DFT results

Crystal	Space group	System	Method	Remark	Result
Ga2Te5 (gallium telluride)	Cmc21	-	r²SCAN+D3(BJ)	-	me* 0.30 m0
intermetallic Zn2InAl2	I4/mmm	(100) surface plane, 9.9 Å slab	HSE06	doubtful: it includes the strain energy of another functional's geometry	γ_surf 0.90 J/m^2
InGaAsSb	P4mm	selenium on the arsenic site (Se_{As}), 1-in-8 replacement	r2SCAN	-	lattice parameter a 3.886 Å; length of lattice vector c 6.943 Å; ⟨d⟩ from the doped site to its 5 NNs 2.853 Å; relative change in volume per atom 0.643 %
stannite-type Ag2ZnSnS4	-	iodine on the sulfur site (I_{S}), 1-in-16 replacement	LDA	-	substitution energy 0.63 eV